{"formula": "WMoPd4", "sg": "P4/mmm", "case": "substitutional Nb on the W site (Nb_W), 1 in 9", "xc": "r2SCAN", "remark": "doubtful", "substitution energy E_sub [eV]": -1.0}
{"formula": "Fr2Se3 (110) surface", "sg": "Cmc21", "case": "13.0 Å film", "xc": "r2SCAN+D3(BJ)", "ionization potential [eV]": 3.8}
{"formula": "W2Ir3Zn", "sg": "P4/mmm", "case": "substitutional Ga on the Zn site (Ga_Zn), 1 in 4", "xc": "rev-vdW-DF2", "remark": "doubtful: it includes the strain energy of another functional's geometry", "substitution energy E_sub [eV]": -0.4}
{"formula": "Sc2VAlO6", "sg": "R3", "case": "Zn substituting for Al, 1 in 4", "xc": "r2SCAN", "calculated maximum bandgap in the neighbourhood of the Fermi energy [eV]": 2.002, "calculated highest occupied to lowest unoccupied eigenvalue gap [eV]": 0.000}
{"formula": "Sc4AuZnGa2", "sg": "R-3m", "case": "Cd substituting for Zn, 1 in 4", "xc": "HSEsol", "density of states within about 0.4 eV of the Fermi energy [states/eV per atom]": 0.446}
{"formula": "Cd2HgTe3", "sg": "C2", "case": "neutral Cd interstitial, 24-atom cell, from the pure elements", "xc": "PBEsol", "energy of formation [eV]": 0.9}
{"formula": "Pt2NiAg", "sg": "R-3m", "case": "(11-20) surface, 4.1 Å film", "xc": "r2SCAN", "work function [eV]": 4.7}
{"formula": "Au5Ag (10-10) surface", "sg": "P-62m", "case": "4.3 Å film", "xc": "HSE06", "calculated band gap E_g [eV]": 0.0}
{"formula": "PbBiO2F (100) surface", "sg": "P21/m", "case": "12.3 Å film", "xc": "MS-B86bl", "ionization potential [eV]": 5.2}
{"formula": "MgHg2Zn2Te5 (11-20) surface", "sg": "R3m", "case": "8.9 Å film", "xc": "AM05", "electron affinity [eV]": 3.7}
{"formula": "Eu2O2S (11-20) surface", "sg": "P-3m1", "case": "3.8 Å film", "xc": "PBEsol+SOC", "magnetization M [μB per atom]": 2.4}
{"formula": "Ga2PSb (010) surface", "sg": "C2/m", "case": "3.7 Å film", "xc": "LDA", "remark": "doubtful", "density of states within about 0.2 eV of the Fermi energy [states/eV per atom]": 0.504}
{"formula": "CaMgSc4O8", "sg": "R3m", "case": "neutral O vacancy (V_O) (next to 1 Ca, 1 Mg and 2 Sc), 28-atom cell, from the pure elements", "xc": "PBEsol", "energy of formation [eV]": 6.5}
{"formula": "In2Ga3PSb4 (11-20) surface", "sg": "R3m", "case": "4.3 Å film", "xc": "PBEsol", "specific surface energy [J m⁻²]": 0.4}
{"formula": "CrB-type YGe (100) surface", "case": "4.2 Å film", "xc": "PBEsol", "work function [eV]": 3.7}
{"formula": "D022 TiAl3", "sg": "I4/mmm", "case": "Hg substituting for Al (site 1 of 2), 1 in 27", "xc": "r2SCAN+rVV10", "substitution energy E_sub [eV]": 1.4}
{"formula": "Rh4CuAl5", "sg": "P4/mmm", "xc": "HISS", "calculated band gap E_g [eV]": 0.0}
{"formula": "YFBr2", "case": "neutral F vacancy (V_F) in a sheet, 36-atom cell", "xc": "HSE06", "geometric thickness (center to center of the outermost atoms) [Å]": 3.838, "average outward displacement of the defect's nearest neighbors [Å]": -0.035, "maximum change in position of a host atom [Å]": 0.063}
{"formula": "Hf2MnIr", "sg": "Fm-3m", "case": "substitutional Ni on the Ir site (Ni_Ir), 1 in 8", "xc": "mBEEF", "remark": "doubtful", "net spin magnetic moment per cell [Bohr magnetons]": 1.828, "largest on-site spin moment [Bohr magnetons]": 0.949}
{"formula": "Te2O3F2", "sg": "P-1", "case": "2D slab, 1 layer", "xc": "TASK", "ionization potential [eV]": 7.5}
{"formula": "hafnium nitride (HfN)", "sg": "P63/mmc", "case": "(11-20) facet, 7.9 Å film", "xc": "r2SCAN+SOC", "density of states within about 0.2 eV of the Fermi energy [states/eV per atom]": 0.284}
{"formula": "Mg2BeCdS4", "sg": "R3m", "case": "substitutional In on the Cd site (In_Cd) (site 1 of 2), 1 in 6", "xc": "HSE06", "remark": "doubtful: it includes the strain energy of another functional's geometry", "substitution energy E_sub [eV]": 1.4}
{"formula": "Pd3AuSn2Sb6", "sg": "R-3", "case": "neutral Pd-on-Sn antisite defect (Pd_Sn), 24-atom cell", "xc": "r2SCAN", "density of states within about 0.4 eV of the Fermi energy [states/eV per atom]": 0.360}
{"formula": "Fe2Co3Pd3", "sg": "P3m1", "xc": "r2SCAN", "transverse sound velocity v_t of the polycrystalline aggregate [km s⁻¹]": 2.476, "Θ_D (elastic) [K]": 352.7}